Simulation summary

Formula  System  Functional  Remark  Nuclear quadrupole coupling constant C_Q of ⁷¹Ga [MHz]  EFG asymmetry parameter η
amorphous phase of InGaZnO4 (3 K/ps quench)  Ga atom (bonded to 4 O; to 5 O without the defect; 2.38 Å from the defect) at an O vacancy holding one H (charge -1; as H on metal; the missing O was bonded to 3 Ga; nearest metals Ga at 1.9 Å, Ga at 2.4 Å, Ga at 2.5 Å, Ga at 2.7 Å and Zn at 3.4 Å)  DFT (r2SCAN)  such values missed their lab check; a learned potential made the glass; it may ionize in a larger cell; metals trap two of the electrons, and in HSE06 such forms are almost never as stable as charge +1  31.8  0.40